DFT results

BaZnOS (barium zinc oxysulfide) in Cmcm (gap: HSE06, wavelength: 589, thickness: 500) was studied in r2SCAN with independent particles and HSE06's gap, at 589 nm, where its refractive index at 589 nm (for photon energies below the direct gap) equals 2.21 and its double refraction at 589 nm (if that is longer than the direct-gap wavelength) equals 0.176.
Within r2SCAN with independent particles and G0W0's gap, at 589 nm, Lu2Sn2O7 in Fd-3m (gap: G0W0, wavelength: 589, thickness: 500) is found to have a refractive index at 589 nm (for photon energies below the direct gap) of 1.95 and a double refraction at 589 nm (if that is longer than the direct-gap wavelength) of 0.000.